Computed values

cubic AuAt (F-43m) by TASK -> calculated band gap 0.00 eV